Simulation summary

Formula & Symmetry & Case & Theory & Remark & Result \\
\hline
substitutional C on an O site with added H near the amorphous Al₂O₃/amorphous InGaZnO₄ interface & - & 0.1 Å into the amorphous InGaZnO4 from interface 2 & HISS & one site in one model; the glass itself may hold the carrier; the defect moves or rebonds away from this site; its depth differs with its charge; the same calculation in HSE06 missed its lab check & (+3/-1) charge transition level above the a-InGaZnO₄ VBM 3.39 eV \\
amorphous Si₃N₄ with areal densities of 4.3 × 10¹⁴ NH₂/cm² and 4.3 × 10¹⁴ NH/cm² & - & C atom (in a molecule with no bond to the surface; bonded to H and 2 C; one of 5 alike) of intact adsorbed aniline, coverage 0.86 per nm² & r²SCAN ΔSCF on r²SCAN+rVV10 geometries & not checked against measurements; one small patch, and a learned potential made the glass; the surface is metastable, as it has a lower form & carbon 1s core-level binding-energy shift relative to C bonded to H and 2 C in gaseous aniline, a mean over 5 such atoms -1.33 eV; initial-state part of the C 1s shift (relative to C bonded to H and 2 C in gaseous aniline, a mean over 5 such atoms) -0.30 eV; final-state (screening) part of the C 1s shift (relative to C bonded to H and 2 C in gaseous aniline, a mean over 5 such atoms) -1.03 eV \\
zinc-blende GaSb & F-43m & interstitial Pt, with the pure elements as reservoirs & HSE06 & an unsure finite-size correction; a lower state may be missing; a hybrid suits this metal reservoir poorly; not checked against measurements & E_form (E_F at midgap) 0.85 eV; thermodynamically stable charge state at E_F = E_VBM + E_g/2 0.00 e; defect formation energy ΔH_D,q (q = 0, E_F = E_V) 0.85 eV \\
HBr adsorbed on GaN(0001), with three Cl for every four top Ga atoms & - & coverage 0.95 per nm², intact & RPBE-D3//r²SCAN+rVV10 & not checked against measurements; the slab has an unscreened polarization field & adsorption energy, defined as E(adsorbate/surface) − E(surface) − E(free adsorbate) -0.19 eV \\
zinc-blende ZnS & - & Au_Zn defect, in its lowest form at each charge & r2SCAN & the spin is unsure; not checked against measurements & relaxation volume in charge state +1 with the Fermi level at the valence band maximum 7.0 Å^3; defect relaxation volume in charge state +1 at E_F = E_CBM 16.4 Å^3; lowest (most negative or least positive) strain derivative of the formation energy among defect orientations, (001) biaxial tension, charge state +1, Fermi level at the valence band maximum -59 meV/%; largest (most positive) strain derivative of the formation energy among defect orientations, (001) biaxial tension, charge state +1, Fermi level at the valence band maximum -12 meV/%; strain derivative of the defect formation energy for uniaxial stress along [110] (tensile strain positive), charge state +1, E_F at the VBM, minimum over defect orientations -57 meV/%; max ∂E_form/∂ε for [110] uniaxial stress, tension positive, maximum taken over orientations, charge state q = +1, ε_F = VBM -3 meV/% \\
Al₂O₃(0001) (α phase, clean surface) & - & O atom (bonded to W, and to Al of the surface) of intact adsorbed WOCl4, coverage 0.73 per nm² & PBEsol ΔSCF on r²SCAN+rVV10 geometries & not checked against measurements; partly dissociated, with a bond stretched by over 18%; at best metastable, as a reacted form is lower; a bond of the surface opens; less sure, as electrons probably drifted into a level that the hole pulls down & O 1s binding energy shift relative to O bonded to W in gas-phase WOCl₄ -1.39 eV \\
alpha-quartz SiO2 & P3221 & C on O's site next to N on O's site, in its lowest form at each charge & HSE06 & depends on the cell's size; not checked against measurements & lowest principal elastic dipole moment at charge +1 and E_F = E_v (positive sign: defect expands the lattice) -15.0 eV; elastic dipole tensor, middle principal component, q = +1, E_F at VBM, positive if the defect expands the lattice -5.1 eV; P_max(q = +1, E_F = E_VBM), largest eigenvalue of the elastic dipole tensor (positive = expansion) 1.2 eV \\
a single Au adatom at a B step (with a triangular microfacet) of Co(0001) & - & - & transition-state theory on r²SCAN+rVV10 with RPBE's prefactor & this method missed its lab check on barriers; the prefactor is assumed, and may be tenfold off; only a scale, as the barrier is under 3 kT & k_ex,down per path (T = 25 °C) 1.6e+11 s⁻¹; k_ex,down per path (T = 100 °C) 2.3e+11 s⁻¹; k_ex,down per path (T = 250 °C) 3.4e+11 s⁻¹; k_ex,down per path (T = 400 °C) 4.3e+11 s⁻¹ \\